Q: What does r2SCAN give for CuPt-ordered InP$_{0.5}$As$_{0.5}$ in R3m?
A: The theoretical minimum direct band gap is 0.473 eV.

Q: What does HISS give for BaAg2BSe4 in I-42m?
A: The DOS within ~0.4 eV of E$_{F}$ is 0.284 states/eV per atom.

Q: What does r²SCAN+rVV10 give for rhenium substituting for silicon (site 1 of 2) in 4H-carborundum (1 in 16)?
A: The substitution energy E$_{sub}$ is 5.06 eV.

Q: What does PBEsol give for BiInMg in Pnma (remark: doubtful)?
A: The DOS within ~0.4 eV of E$_{F}$ is 0.226 states/eV per atom.

Task: estimate the r²SCAN+rVV10 result for a neutral missing scandium atom (next to 6 Ga and 1 Ge) in Ga$_{3}$Sc$_{4}$Ge in Pmm2 (32-atom cell).
Answer: DOS within ~0.4 eV of E$_{F}$ 0.665 states/eV per atom

Task: estimate the LDA result for the (010) surface of Ti7Rh in Immm (11.2 Å film).
Answer: theoretical band gap E$_{g}$ 0.00 eV

Q: What does HSE06 give for a (110) thin film of RuY$_{2}$Ca (about 10 Å thick (on the ordered crystal's own axes), with Sr for the outermost Ca)?
A: The electron work function is 2.94 eV.

Task: estimate the PBEsol result for Ga4SnSb2Te in Fmm2.
Answer: volume per atom 29.1 Å^3/atom

Task: estimate the PBEsol result for the (110) facet of Pd$_{8}$PtAs$_{2}$ in C2/m (7.7 Å film).
Answer: DOS within ~0.2 eV of E$_{F}$ 0.655 states/eV per atom

Task: estimate the r2SCAN result for hafnium substituting for magnesium in akimotoite (magnesium metasilicate) (1 in 14).
Answer: cell spin magnetic moment 2 Bohr magnetons

Task: estimate the r²SCAN-L result for antimony substituting for nitrogen (site 2 of 6) in ordered In$_{0.5}$Al$_{0.5}$N in Cm (1 in 16).
Answer: theoretical occupied-unoccupied gap 0.000 eV

Q: What does HSE06 give for the (100) facet of ordered In$_{2}$S$_{1.5}$Se$_{1.5}$ in C2 (14.7 Å film)?
A: The theoretical band gap E$_{g}$ is 1.17 eV.